DFT results

C$_{16}$H$_{18}$Cs$_{2}$N$_{4}$O$_{12}$V$_{2}$ (#2) by r²SCAN+rVV10 → nearest-neighbour Cs–O distance 2.98 Å
MgZr5In4 (P4/mmm) by r2SCAN → nearest-neighbour Zr–In distance 3.12 Å, first-neighbor distance r(In–In) 3.14 Å, first-neighbor distance r(Mg–Mg) 3.14 Å, first-neighbor distance r(Zr–Zr) 3.14 Å
HfCo$_{5}$ (#191) by r2SCAN → first-neighbor distance r(Co–Co) 2.36 Å, nearest-neighbour Hf–Co distance 2.73 Å
Zr$_{2}$PtSi$_{2}$ (#71) by r2SCAN → first-neighbor distance r(Si–Si) 2.36 Å, nearest-neighbour Pt–Si distance 2.43 Å, nearest-neighbour Zr–Si distance 2.80 Å
Zr$_{5}$Pd (#123) by r2SCAN → nearest-neighbour Zr–Pd distance 2.89 Å, first-neighbor distance r(Zr–Zr) 3.14 Å
hexagonal U$_{2}$N$_{3}$ by r2SCAN → nearest-neighbour U–N distance 2.24 Å
HfMnC (#189) by r2SCAN → nearest-neighbour Mn–C distance 2.13 Å, nearest-neighbour Hf–C distance 2.41 Å
NaTl$_{3}$V$_{2}$Cl$_{9}$ (#12) by r²SCAN+U+rVV10 → nearest-neighbour V–Cl distance 2.37 Å, nearest-neighbour Na–Cl distance 2.62 Å, nearest-neighbour Tl–Cl distance 3.42 Å